Calculated properties

1. Ti6 cluster on freestanding monolayer MoS2 with one in 16 top S atoms missing: r2SCAN+rVV10 (remark: this method missed its lab check; reactions weren't searched for, so a lower one may exist) energy of the surface-bond-breaking configuration relative to the lowest-energy intact configuration -4.63 eV
2. clean monoclinic ZrO2(-111) slab, C atom (in C5HF6O2; bonded to 3 F and C; one of 2 alike) of reacted hexafluoroacetylacetone (enol) (split into C5HF6O2 (on Zr) and H (on O)), θ = 0.75 nm⁻²: r2SCAN ΔSCF on r2SCAN+rVV10 geometries (remark: its lab check passed, but had no case like this; other products may be lower) C 1s XPS peak position on a binding-energy scale zeroed at the adsorbate-free surface's vacuum level and calibrated with one measured line 297.73 eV
3. reaction in which the F⁻ anion in water splits the Si–N bond of SiF-NH at one vertex of a Si4(NH)6 cage mimicking silicon nitride (all other vertices bearing H), 1 M etchant, 3 more waters treated explicitly, associative channel: PBE0-D3(BJ)/SMD//B3LYP-D4 (remark: this method missed its lab check) G(reactant complex) − G(separated reactants) at 25 °C 24.7 kJ mol⁻¹, activation free energy from the separated reactants to the first transition state (Si–F bond formation) at 25 °C 58.8 kJ mol⁻¹, G(first intermediate, adduct) − G(separated reactants) at 25 °C 25.4 kJ mol⁻¹, Gibbs free energy of the second transition state (H transfer) relative to the separated reactants at 25 °C 39.3 kJ mol⁻¹, relative Gibbs energy of the adduct INT2 (25 °C, separated reactants as zero) 37.3 kJ mol⁻¹, ΔG_PC relative to isolated reactants (T = 25 °C) -56.4 kJ mol⁻¹
4. gaseous MoF3(NH2), name: amidotrifluoromolybdenum: binary-encounter-Bethe (BEB) theory on Hartree-Fock orbitals with an ωB97M-V threshold (remark: not checked against measurements; Hartree-Fock's electronic state may differ from DFT's) total electron impact ionisation cross-section at 70 eV 8.41 Å², total electron impact ionisation cross-section at 100 eV 8.92 Å², total electron impact ionisation cross-section at 200 eV 8.04 Å², total electron impact ionisation cross-section at 500 eV 5.23 Å², total electron impact ionisation cross-section at 1000 eV 3.31 Å²